| Compound | Symmetry | Method | net magnetic moment μ [μB/atom] |
|---|---|---|---|
| InZrTaN4 | C2/m, no. 12 | r2SCAN | 0.0 |